r2SCAN+rVV10+SOC gives Ba3SeTe2 (space group Immm, #71) a formation enthalpy of -2.19 eV atom⁻¹.